| Formula | Symmetry | System | Functional | Remark | Result |
|---|---|---|---|---|---|
| VCu3O6 | No. 36 | - | LDA | - | magnetic moment per atom 0.00 μ_B/atom |
| CsMnF4 | No. 85 | Zn(Mn), 1 in 4 | HSE06 | - | substitution energy 2.52 eV |
| Ag2MnAlS4 | I-4 | neutral Ag vacancy (site 1 of 2), 32-atom cell | PBEsol+DMFT | - | largest long-lived d-shell local moment in the paramagnetic state 4.305 Bohr magnetons; max. d-shell μ_inst 4.383 Bohr magnetons |
| AgCu3 | R-3m | (11-20) surface, 5.3 Å film | AM05 | - | work function φ 4.13 eV |
| FeSi | Pm-3m | Sn substituting for Fe, 25% Sn | PBEsol+DMFT | - | largest long-lived d-shell local moment in the paramagnetic state 0.408 Bohr magnetons; max. d-shell μ_inst 1.701 Bohr magnetons |
| VW7Mo4Pd4 | No. 107 | - | PET-MAD-S 1.6 (machine-learned potential) | - | bulk modulus 223 GPa |
| AgSbS | No. 62 | (100) surface plane, 18.5 Å film | LDA | doubtful: it includes the strain energy of another functional's geometry | surface energy per unit area 0.41 J/m^2 |
| BaIn | Cmcm | - | LDA | - | average DOS within approximately ±0.2 eV of the Fermi level 0.418 states/eV per atom |
| La2PTe | Pmmn | - | HSE03 | - | average volume per atom 30.6 Å3/atom |
| ZrNiCu4 | No. 216 | vanadium-for-Zr substitution, 25% V | r2SCAN+rVV10 | - | average DOS within approximately ±0.4 eV of the Fermi level 0.517 states/eV per atom |
| Y2ScAlO6 | P21/c | (010) surface, 11.1 Å film | r2SCAN | - | EA 2.21 eV |
| ScRuFe2C | No. 123 | neutral Ru(Fe), 30-atom cell, from the pure elements | PET-OMat-S (machine-learned potential) | - | formation enthalpy -0.07 eV |